First-principles data

cubic Li-Pt-Ga compound Li$_2$PtGa in F-43m was studied in DFT (PBE), where its calculated band gap equals 0.00 eV.